Simulation summary

According to r2SCAN meta-GGA, Hf3TiC4 (Cmmm) has an ε1 at 633 nm of 4.1 and an imaginary part of the dielectric constant at a wavelength of 633 nm of 15.
At the r2SCAN+U level, MgMn2F6 (P42/mnm) shows a max. atomic-sphere spin moment ms of 4.26 μB, an average spin splitting in the highest 1 eV of occupied states of 0.060 eV, a splitting between spin-up and spin-down bands averaged over the bottom 1 eV of empty states of 0.015 eV and an E(best non-AM order) − E(best AM order) of 0.1 meV per magnetic atom.